Calculated properties

transition-state theory on HSE06-D3(BJ)//r2SCAN+rVV10 with a CCSD(T) cluster correction run on otherwise H-covered Si(001)-2×1, reaction SnH4(g) → SnH3* + H* (dissociative adsorption) at the two atoms of one dimer (bare Si and bare Si), 2.36 nm² cell (remark: r2SCAN+rVV10 missed its lab check on barriers; a lower path may exist) finished: base-10 logarithm of the per-site rate (s⁻¹, per free site) of barrier crossing from the gas at 1 Torr and 800 °C = 4.3, base-10 logarithm of the per-site rate (s⁻¹, per free site) of barrier crossing from the gas at 1 Torr and 1000 °C = 4.1